DFT results

orthorhombic Ga3Ni2Pr in Cmcm, orthorhombic, (100)-oriented surface by r2SCAN (remark: on the PrGa side of (100), with the saddle 0.10 eV below the gas) -> ΔE‡_diss from NH3(g) (r²SCAN) 0.00 eV
orthorhombic Ti4C3 in Cmmm, orthorhombic, (010)-oriented surface by r2SCAN (remark: on the Ti2C side of (010), with the saddle 0.34 eV below the gas) -> ΔE‡_diss from NH3(g) (r²SCAN) 0.00 eV
tetragonal InMoZr2 in P4/mmm, tetragonal, (001)-oriented surface by r2SCAN (remark: on the Zr side of (001), with the saddle 0.22 eV below the gas) -> ΔE‡_diss from NH3(g) (r²SCAN) 0.00 eV
ThPb in I41/amd, (112) surface by r2SCAN (remark: on (112), with the saddle 0.01 eV below the gas) -> ΔE‡_diss from NH3(g) (r²SCAN) 0.00 eV
hexagonal Ga2CuAgO4 in P-6m2, hexagonal, (11-20)-oriented surface by r2SCAN (remark: on (11−20), with the saddle 0.70 eV below the gas) -> ΔE‡_diss from NH3(g) (r²SCAN) 0.00 eV